Simulation summary

Calculations on m-ZrO2 (P21/c) (clamped to the polar phase's (011) plane at -2% biaxial strain, in its own lowest orientation) with r²SCAN+rVV10 yield an average effective coordination number of Zr of 6.5, a mean Zr bond length of 2.142 Å, an average effective coordination number of O of 3.3 and a mean O bond length of 2.145 Å.

Calculations on TiO2 (rutile phase, 8-f.u. supercell, 1 Ti replaced with Zr) ((001) film at -2% biaxial strain, space group C2/m) with r²SCAN+rVV10 (remark: not checked against measurements) yield an effective CN of Zr atoms of 6, a maximum displacement d_max of Zr from its ideal site of 0.00 Å and a maximum displacement d_max of O from its ideal site of 0.13 Å.